Compound & Symmetry & Functional & Density of states within about 0.2 eV of the Fermi level [states/eV per atom] \\
\hline
S6SnTiV & R3 & BEEF-vdW & 0.308 \\
In3MgSr2 & Cm & HSE06 & 0.337 \\